a single indium atom on the (110) face of molybdenum was studied in r2SCAN+rVV10, where its distance to the nearest Mo atom (at the easiest hop's saddle) equals 2.79 Å, its height above the clean surface's outermost atom (at the easiest hop's saddle) equals 2.37 Å, its Bader charge (at the easiest hop's saddle) equals 0.11 e and its magnitude of its Hirshfeld spin moment (at the easiest hop's saddle) equals 0.00 μB.